HSE06 gives rhombohedral LiAsO<sub>3</sub> (#161) a computed band gap of 3.53 eV.
r²SCAN gives hexagonal YMgAl (#189) a density of 3.27 g/cm³, an energy above competing phases of -18 meV/atom, a cohesive energy of 3.51 eV/atom and a states at Fermi level of 0.16 per eV per atom.
r²SCAN+rVV10 gives cubic In<sub>7</sub>AlP<sub>8</sub> (#216) a volume of 24.8 Å³/atom.
r²SCAN gives monoclinic Mn<sub>6</sub>Co<sub>5</sub>Ga (#8) a largest atomic moment of 3.41 μB, a magnetisation of 1.47 T, a size of the spin polarisation at Fermi level of 89 % and a lead of parallel spins over the best other order of -114 meV per magnetic atom.
the study of doping limits (r²SCAN, against HSE06's band edges) gives cubic Ca<sub>6</sub>ZrO<sub>8</sub> (#225) a n-type doping limit below the conduction-band bottom of 0.28 eV and a p-type doping limit above the valence-band top of 2.08 eV.
HSE06 predicts that orthorhombic LiCuZrTe<sub>3</sub> (#62) has a computed band gap of 0.82 eV.
r²SCAN+rVV10 predicts that orthorhombic GeSi<sub>2</sub>Se<sub>6</sub> (#72) has a density of 3.92 g/cm³, an energy above competing phases of 26 meV/atom and a cohesive energy of 3.73 eV/atom.
r²SCAN+rVV10 gives monoclinic Sr<sub>4</sub>Cu<sub>2</sub>O<sub>7</sub> (#14) a computed least direct gap of 1.20 eV.
the study of doping limits (r²SCAN+rVV10, against HSE06's band edges) predicts that monoclinic ZnGeSbAs (#9) has a n-type doping limit below the conduction-band bottom of 0.27 eV, a p-type doping limit above the valence-band top of -0.45 eV and a lower doping limit of -0.45 eV.
r²SCAN predicts that orthorhombic ScOsB<sub>2</sub> (#62) has a volume of 11.3 Å³/atom.
r²SCANh predicts that Mg16W7TeO40 (Fmm2) has a volume of 11.9 Å³/atom.
r²SCAN+rVV10 gives orthorhombic TaS<sub>5</sub> (#63) a computed band gap of 0.00 eV.